Simulation summary

Q: What does PBEsol ΔSCF on r²SCAN+rVV10 geometries give for a surface Ta atom (bonded to 10 Ta, and to Cl and W of the adsorbate; 0.2 Å above the adsorbate-free surface's top heavy atom) beside reacted WCl5 (split into ClW (on Ta) and 4 × Cl (on Ta)) on Ta(110) (clean surface) (coverage 0.81 per nm²) (remark: its lab check passed, but had no case like this; other products may be lower)?
A: The Ta 4f7/2 binding energy (referenced to the Fermi level, calibrated to one measured line) is 22.20 eV and the binding energy offset of the tantalum 4f7/2 photoemission peak from the substrate's own peak is 0.64 eV.